First-principles data

Q: What does DFT-r2SCAN give for a neutral aluminum-site vacancy (14-fold site) in ZrFe4Al8 (space group #139) (26-atom cell, μi = μi(pure element)) (remark: doubtful)?
A: The E_f is 2.41 eV.

Q: What does DFT-HSE06 give for a neutral copper antisite on the germanium site (site 1 of 3) in La2Cu3GaGe4 (space group #115) (30-atom cell, μi = μi(pure element)) (remark: doubtful: it includes the strain energy of another functional's geometry)?
A: The E_f is 0.56 eV.

Q: What does DFT-PBEsol give for a neutral tantalum-site vacancy in Sc2TaRh9 (space group #123) (48-atom cell, μi = μi(pure element))?
A: The E_f is 4.96 eV.

Q: What does SevenNet-l3i5 (machine-learned potential) give for a neutral barium-site vacancy in BaPtIrGe2 (space group #119) (25-atom cell, μi = μi(pure element)) (remark: doubtful: it relaxed to a cell whose proportions differ from the given one's by over 8%)?
A: The E_f is 2.57 eV.

Task: estimate the DFT-HSE06 result for a neutral gold antisite on the bromine site in Ba2AuO2Br (space group #166) (24-atom cell, μi = μi(pure element)).
Answer: E_f 3.47 eV

Task: estimate the DFT (LDA) result for a neutral germanium antisite on the silicon site in ordered Ge0.75Si0.25 (space group #11) (germanium-rich, 32 atoms/cell) (remark: doubtful: it includes the strain energy of another functional's geometry).
Answer: E_f 0.06 eV

Task: estimate the DFT-HSE06 result for a neutral tellurium-site vacancy (next to 3 Ga and 3 Ge) in InGeGaTe3 (space group #156) (24-atom cell, μi = μi(pure element)) (remark: doubtful: it includes the strain energy of another functional's geometry).
Answer: E_f 1.59 eV

Task: estimate the MACE-MPA-0 (machine-learned potential) result for a neutral gallium antisite on the palladium site in MgRhPdGa (space group #216) (32-atom cell, μi = μi(pure element)).
Answer: E_f 1.58 eV

Task: estimate the DFT-PBEsol result for a neutral indium antisite on the gold site (4-fold site) in Ca2Au3InAl4 (space group #115) (30-atom cell, μi = μi(pure element)).
Answer: E_f 0.78 eV

Task: estimate the DFT-HSE06 result for a neutral F vacancy (3-fold site) in Ba2CuF6 (space group Cmce) (36-atom cell, from the pure elements) (remark: doubtful: it includes the strain energy of another functional's geometry).
Answer: E_f 4.73 eV

Task: estimate the DFT-r2SCAN result for a neutral gallium-site vacancy in InGaAl2N4 (space group #38) (32-atom cell, μi = μi(pure element)).
Answer: E_f 7.00 eV

Q: What does DFT-PBEsol give for the neutral fluorine self-interstitial in LiRuF6 (space group #149) (24-atom cell, μi = μi(pure element))?
A: The E_f is 0.63 eV.

Q: What does MS1 give for a neutral Li interstitial in Tl2PbZrS4 (space group C2/c) (32-atom cell, from the pure elements) (remark: doubtful: it includes the strain energy of another functional's geometry)?
A: The E_f is 0.15 eV.

Task: estimate the PET-OMAD-S (machine-learned potential) result for a neutral Zr vacancy in Hf2ZrC3 (space group P-3m1) (36-atom cell, from the pure elements).
Answer: E_f 9.44 eV

Task: estimate the DFT-r2SCAN result for a neutral copper antisite on the palladium site in Pd2CuIn (space group #123) (32-atom cell, μi = μi(pure element)).
Answer: E_f 0.98 eV

Task: estimate the DFT-HSE06 result for a neutral aluminum-site vacancy in ordered W2.5Mo0.5Al (space group #115) (32-atom cell, μi = μi(pure element)) (remark: doubtful: it includes the strain energy of another functional's geometry).
Answer: E_f 4.13 eV